Calculated properties

Y2Pd4ZnAl3 [P-4m2] | r²SCAN | ε2^inter(3 eV) 4.1 | ε2^inter(5 eV) 6.7